Calculated properties

Within r²SCAN, an O atom (bonded to 2 Ga and 1 Zn; 3.91 Å from the defect) at an O vacancy with one H 3.9 Å away (charge -1; as H on metal; the missing O was bonded to 1 Ga and 3 Zn; the metals nearest to the vacant site are Ga at 1.6 Å, Zn at 1.6 Å, Ga at 2.0 Å, Ga at 3.2 Å and Ga at 3.3 Å) in amorphous 1:3:2 indium-gallium-zinc oxide (remark: not checked against measurements; a learned potential made the glass; it may ionize in a larger cell; metals trap two of the electrons, and in HSE06 such forms are almost never as stable as charge +1; without the cell's charged background, about 0.2 eV higher per unit of positive charge; with the core hole its sign may differ) is found to have an initial-state O 1s binding-energy shift (relative to its element's mean in the defect-free film) of -0.54 eV and an initial-state O 1s binding-energy shift (relative to the same atom without the defect) of -0.09 eV. Within r²SCAN, an O atom (bonded to 2 In and 1 Ga; 3.51 Å from the defect) at an O vacancy with one H 2.1 Å away (charge -1; as H on metal; the missing O was bonded to 1 Ga and 2 Zn; the metals nearest to the vacant site are Zn at 1.4 Å, Ga at 1.6 Å, Zn at 2.8 Å, Zn at 3.4 Å and Zn at 3.6 Å) in a-InGaZnO$_{4}$ (remark: not checked against measurements; a learned potential made the glass; metals trap two of the electrons, and in HSE06 such forms are almost never as stable as charge +1; without the cell's charged background, about 0.2 eV higher per unit of positive charge; with the core hole its sign may differ) is found to have an initial-state O 1s binding-energy shift (relative to its element's mean in the defect-free film) of 0.06 eV and an initial-state O 1s binding-energy shift (relative to the same atom without the defect) of -0.02 eV. Within r²SCAN, an O atom (bonded to 3 Ga; 3.70 Å from the defect) at an O vacancy with one H 2.9 Å away (charge -1; as H on metal; the missing O was bonded to 4 Ga; the metals nearest to the vacant site are Ga at 1.4 Å, Ga at 1.5 Å, Ga at 2.4 Å, Ga at 3.5 Å and Ga at 3.8 Å) in amorphous oxide of In and Ga in the atomic ratio 1:5 (remark: such values missed their lab check; a learned potential made the glass; metals trap two of the electrons, and in HSE06 such forms are almost never as stable as charge +1) is found to have a quadrupole coupling C_Q of ¹⁷O of 5.17 MHz and a field-gradient asymmetry η of 0.25. Si (Fd-3m) with N on 0.463% of the Si sites (2.3×10²⁰ cm⁻³) (periodic array of neutral dopants, at the undoped r2SCAN lattice, site symmetry 3m, no spin-orbit coupling) was studied in r²SCAN (remark: not checked against measurements; another form is close in energy, and other methods may prefer it; one dopant per cell can't show mixed charge states), where its number of free carriers per dopant in the host's bands equals 0.00. Within LAK on r2SCAN geometries, an O atom (bonded to 3 Ga; 3.65 Å from the defect) at an O vacancy holding two H (charge 0; as two H on metals; the missing O was bonded to 3 Ga; nearest metals Ga at 1.9 Å, Ga at 2.2 Å, Ga at 2.6 Å, Ga at 2.7 Å and Ga at 2.9 Å) in a-Ga$_{2}$O$_{3}$ (remark: such values missed their lab check; a learned potential made the glass) is found to have a quadrupole coupling C_Q of ¹⁷O of 4.49 MHz. Within PBEsol, the band of the O-H stretch of OH bonded to Ru and Si (one mode per cell) at the reacting site before the step O-Ru(C5H5)* + H2O + H2O → O-Ru(OH)* + CpH + H2O (earlier: RuCp2 binds at O-H and loses Cp as CpH) on Q³ α-cristobalite SiO$_{2}$(101) surface (4.9 SiOH nm⁻²) (1.6 nm² cell) is found to have a mean length of the stretching bonds of 0.973 Å. Within a mean-field microkinetic model on RPBE//rev-vdW-DF2 (worse than guessing on published processes), thermally driven Mo ALD on the Mo(111) substrate with allyldicarbonyl(cyclopentadienyl)molybdenum dosed first, O$_{2}$ second and H$_{2}$ third (doses: 10 Pa for 2 s then 100 Pa for 10 s then 100 Pa for 10 s, with 5 s purges) (remark: this model missed its lab check; the precursor already loosens a ligand as it lands; the model has no sink for the precursor's carbon, so any that stays limits growth; saturation is unsure, as dense layers rebuild the surface; no growth of Mo, with solid Mo4O11 favoured; that may be false, as this functional puts deposition too far uphill) is found to have a net Mo growth per cycle (100 °C) of 0.00 atoms/nm² and a net Mo growth per cycle (200 °C) of 0.00 atoms/nm². Within r2SCAN ΔSCF, an O atom (neighbours In at 2.12 Å (which has 5 O), Ga at 2.12 Å (5 O), In at 2.24 Å (5 O), In at 2.29 Å (6 O); 2.77 Å from the defect) at interstitial H (charge -1; as H on metal; nearest metals In at 1.8 Å, In at 2.6 Å, In at 2.9 Å, In at 3.0 Å and In at 3.1 Å) in amorphous 10:1:1 indium-gallium-zinc oxide (remark: not checked against measurements; a learned potential made the glass; the structure isn't a minimum in HSE06; usually not the lowest form at this charge; without the cell's charged background, about 0.2 eV higher per unit of positive charge) is found to have a core-level O 1s binding-energy shift (relative to its element's mean in the defect-free film) of 0.25 eV. the surface dissociation step CH$_{3}$CHCHC(CH$_{3}$)O* + * → CH$_{3}$CCHC(CH$_{3}$)O* + H* on Al/Ru-terminated RuAl(110) was studied in RPBE//rev-vdW-DF2, where its activation barrier from the adsorbed reactant equals 0.67 eV and its energy of the transition state relative to the gas-phase reactant equals -0.18 eV. Within r²SCAN, S on C's site next to Ti on Si's site in 4H-SiC (space group P63mc) (4H polytype, charge +2, on the C site with 4 Si at 1.89 Å and the Si site with 4 C at 1.88 to 1.89 Å) (remark: such values missed their lab check) is found to have an initial-state Si 2p binding-energy shift from the perfect crystal (one atom 5.5 Å from the defect's centre) of 0.99 eV. Within PBEsol on HSE06 geometries, Be on Ga's site next to Ca on Ga's site in wurtzite GaN (space group P63mc) (charge -1, spin 1/2, about C1 symmetry, nucleus: Ga with 4 N at 1.94 to 1.96 Å, 4.46 Å from the atom with the most spin) (remark: the isotropic part lacks core polarization) is found to have an isotropic ⁶⁹Ga hyperfine coupling a of 16.1 MHz and an axial ⁶⁹Ga hyperfine coupling b (A∥ = a + 2b) of 8.90 MHz. Within LAK on r2SCAN geometries, an O atom (bonded to 3 In and 1 Zn; 2.71 Å from the defect) at an O vacancy (charge +2; the missing O was bonded to 3 In and 1 Zn; nearest metals In at 2.2 Å, In at 2.4 Å, Zn at 2.7 Å, In at 2.7 Å and Zn at 2.9 Å) in amorphous 3:1:1 indium-gallium-zinc oxide (remark: such values missed their lab check; a learned potential made the glass) is found to have a quadrupole coupling C_Q of ¹⁷O of 3.12 MHz. Co at the La position in A-type La$_{2}$O$_{3}$ (charge +2, spin 3, about Cs symmetry, nucleus: La with 7 O at 2.32 to 2.69 Å, 5.98 Å from the atom with the most spin) was studied in HSE06 (remark: hardly checked against measurements for such a metal; a lower, rearranged state exists; the isotropic part lacks core polarization), where its principal ¹³⁹La hyperfine value (smallest in size) equals -4.61 MHz, its principal ¹³⁹La hyperfine value (middle in size) equals -4.61 MHz and its principal ¹³⁹La hyperfine value (largest in size) equals 9.56 MHz. the reactant complex of the gas-phase abstraction Pt(MeCp)(CH3)3 + O → Pt(MeCp)(CH2)(CH3)2 + OH (triplet) was studied in ωB97M-V//ωB97X-D3(BJ) (remark: not checked against measurements), where its enthalpy at 298 K relative to the separated reactants equals -48.0 kJ/mol. Zr at the Al position adjacent to Hf at the Al position in wurtzite AlN (in its lowest form at each charge) was studied in DD-r2SCAN (remark: not checked against measurements), where its lowest principal value of the elastic dipole (positive if it expands the crystal) (charge 0) equals 12.6 eV, its middle principal value of the elastic dipole (positive if it expands the crystal) (charge 0) equals 31.0 eV and its highest principal value of the elastic dipole (positive if it expands the crystal) (charge 0) equals 32.1 eV. Vacancy-mediated Ir diffusion in ZrB$_{2}$ (space group P6/mmm, no. 191) (on Zr's site, paired with a vacancy of Zr, rich limits set by the pure elements or spontaneous vacancies, ignoring other compounds) was studied in optB86b-vdW on r2SCAN geometries (remark: the same calculation in r2SCAN missed its lab check; may not be converged with the cell's size; diffusion in real samples may be far faster), where its activation energy of diffusion with equilibrium vacancies (Zr-rich) equals 9.46 eV and its activation energy of diffusion with equilibrium vacancies (B-rich) equals 6.30 eV.